When Rb2ScSe4Y (space group P2/m) (-1.2% uniaxial strain along [001]) is calculated with GW (G0W0 from PBEsol), the computed VBM–CBM gap is 3.04 eV.

We ran vdW-DF-cx on BrClI4Lu2 (space group Pm) and found that its computed VBM–CBM gap is 2.36 eV.

We ran HSE06 hybrid DFT on Zr4TiNbN6 (space group P3m1) and found that its computed VBM–CBM gap is 0.00 eV.

We ran HSE12s on CsVTe2 (space group C2/c) and found that its computed VBM–CBM gap is 1.12 eV.

When Al3InS6 (space group R3) (on the lattice of Sc3InS6) is calculated with HSE06 hybrid DFT, the computed VBM–CBM gap is 1.87 eV.

We ran mTASK on Al4Ga3P7 (space group I-4m2) (on the lattice of Ga3Al4As7) and found that its computed VBM–CBM gap is 2.85 eV.

We ran HSE06 hybrid DFT on CuLaTe2 (space group P-42_1m) and found that its computed VBM–CBM gap is 1.72 eV.

When GePbS6Se2Zr2 (space group Cm) (+0.5% biaxial strain in the (100) plane) is calculated with HSE06+D3(BJ), the computed VBM–CBM gap is 1.11 eV.